Calculated properties

perovskite GdGaO3(010), against: GaN | band alignment (HSE06, as a correction to r²SCAN) (remark: about 0.6 eV less on a face of like energy) | limiting energy barrier from GaN at the lowest-energy facet with the HSE06 hybrid functional: 1.21 eV
Ca2MgWO6 (P21/c), (010) surface, against: GaN | band alignment (HSE06, as a correction to r²SCAN) (remark: about 0.4 eV more on a face of like energy) | limiting energy barrier from GaN at the lowest-energy facet with the HSE06 hybrid functional: 0.07 eV